formula	symmetry	method	result
intermetallic In₆Ga₂Bi	C2/m	r2SCAN	energy above hull 95 meV/atom
NaMn5S8	P1	r2SCAN	energy above hull 29 meV/atom
intermetallic CoPt₂	Pnma	r2SCAN	energy above hull 23 meV/atom; states at Fermi level 0.64 per eV per atom; unenhanced Sommerfeld coefficient 4.53 mJ/(mol K²)
Sr₅NbN₄F₂	Amm2	r2SCAN	energy above hull 72 meV/atom; cohesive energy 4.84 eV/atom
strontium bismuth arsenide (Sr₅Bi₂As)	Pnma	r2SCAN+rVV10	energy above hull 0.0 meV/atom; cohesive energy 3.42 eV/atom; density 5.41 g/cm³; formation energy with spin-orbit coupling -1.172 eV/atom
intermetallic HfTa₃Mn₈	P3m1	r2SCAN	energy above hull 36 meV/atom
Ba₂CoSbO₆	C2/m	r2SCAN+U	energy above hull 0.0 meV/atom; density 6.62 g/cm³; formation energy with spin-orbit coupling -2.264 eV/atom
cesium nickel hydride (Cs₃NiH₅)	P4/mbm	r2SCAN	energy above hull 13 meV/atom
Cr5RuRh6	Immm	r2SCAN	energy above hull 10 meV/atom
UNb3O10	Fddd	r2SCAN+U	energy above hull 3 meV/atom
Ca₆N₃H₂	C2/m	r2SCAN	energy above hull 17 meV/atom; cohesive energy 3.78 eV/atom; density 2.41 g/cm³
intermetallic Zr₂PdPt	Pmn2₁	r2SCAN	energy above hull 8 meV/atom
(C₄N₄S₄Cl₂)(PF₆)	C2/c	r2SCAN+rVV10	energy above hull 178 meV/atom; cohesive energy 4.33 eV/atom; density 2.19 g/cm³
V₆O₅F₁₉	P1	r2SCAN+U+rVV10	energy above hull 15 meV/atom
intermetallic Ba₂MgAu	R3m	r2SCAN+rVV10	energy above hull 47 meV/atom; cohesive energy 2.91 eV/atom; states at Fermi level 0.84 per eV per atom; unenhanced Sommerfeld coefficient 7.88 mJ/(mol K²); density 4.98 g/cm³; formation energy with spin-orbit coupling -0.395 eV/atom
gold neptunium iodide (AuNpI₆)	C2/m	r2SCAN+rVV10	energy above hull 71 meV/atom
intermetallic ScCo₅	P6/mmm	r2SCAN	energy above hull 41 meV/atom; states at Fermi level 0.78 per eV per atom; unenhanced Sommerfeld coefficient 11.04 mJ/(mol K²)
calcium lanthanum nitride (Ca₂La₂N₃)	C2/m	r2SCAN	energy above hull 18 meV/atom; cohesive energy 5.01 eV/atom; density 4.70 g/cm³
CuIn4	P4/mmm	r2SCAN	energy above hull 34 meV/atom
lithium strontium manganese hydride (LiSr₂MnH₆)	Fm3̄m	r2SCAN	energy above hull 40 meV/atom
intermetallic MgIn₉Ga₂	P4/mmm	r2SCAN	energy above hull 71 meV/atom
Nb2CrMn3	R-3m	r2SCAN	energy above hull 48 meV/atom
Sc6FeIr5	Immm	r2SCAN	energy above hull 30 meV/atom; cohesive energy 6.31 eV/atom; states at Fermi level 0.21 per eV per atom; unenhanced Sommerfeld coefficient 5.9 mJ/(mol K²); density 10.73 g/cm³; formation energy with spin-orbit coupling -0.923 eV/atom
intermetallic Ca₃In₁₁	Immm	r2SCAN	energy above hull 41 meV/atom